DFT results

[non-spin-polarized r2SCAN+rVV10//rev-vdW-DF2 in VASP] the reaction CHNH* → HCN* + H* on η2-CuAl(001) (remark: the same calculation in rev-vdW-DF2 missed its lab check; these minima needn't be the lowest): forward barrier from the local minimum just before the transition state = 1.876 eV, reverse barrier from the local minimum just after the transition state = 0.662 eV
[non-spin-polarized r2SCAN+rVV10//rev-vdW-DF2 in VASP] reaction HfH(cyclo[CCHCHCHCH])(NH)Cl* → Hf(cyclo[CCHCHCHCH])(NH)Cl* + H* on HfN(100) (remark: the same calculation in rev-vdW-DF2 missed its lab check; these minima needn't be the lowest): forward barrier from the local minimum just before the transition state = 0.636 eV, reverse barrier from the local minimum just after the transition state = 0.042 eV
[non-spin-polarized r2SCAN+rVV10//rev-vdW-DF2 in VASP] scission of surface-bound CCCHCHCC into surface-bound CCHCHCC and a carbon adatom on Rh(100) (remark: the same calculation in rev-vdW-DF2 missed its lab check; these minima needn't be the lowest): forward barrier from the local minimum just before the transition state = 1.152 eV, reverse barrier from the local minimum just after the transition state = 0.817 eV
[non-spin-polarized r2SCAN+rVV10//rev-vdW-DF2 in VASP] reaction Ni(acac)* → Ni* + acac* on Ni2Al3(10-11), acac: acetylacetonate (remark: the same calculation in rev-vdW-DF2 missed its lab check; these minima needn't be the lowest): forward barrier from the local minimum just before the transition state = 0.341 eV, reverse barrier from the local minimum just after the transition state = 0.044 eV